DFT results

PbZn2S3 (P3m1); DFT (PBEsol); electron effective mass 0.63 m₀
C4H5BrN2O (P-1), at 3 GPa; DFT-LDA (remark: doubtful); electron effective mass 2.31 m₀
YBr3 (R-3); DFT-LDA (remark: doubtful); electron effective mass 1.29 m₀
BaGe3Te4 (Pm), -0.75% biaxial strain in the (100) plane; r2SCAN meta-GGA; electron effective mass 0.28 m₀
C14H16N2Se6 (P-1), at 4 GPa; LAK; electron effective mass 1.42 m₀
SrMgO4 (C2); DFT (PBEsol); electron effective mass 1.33 m₀
LuCoGaO4 (Cm), at 6 GPa; DFT (PBEsol) (remark: doubtful); electron effective mass 0.43 m₀
GaBr2I (C2/m); optB88-vdW; electron effective mass 0.62 m₀